First-principles data

crystal  space group  functional  second-order elastic constant C33 [GPa]  second-order elastic constant C44 [GPa]
ordered Na₀.₇₅Li₀.₂₅I  R-3m  DFT-PBE  28.05  9.82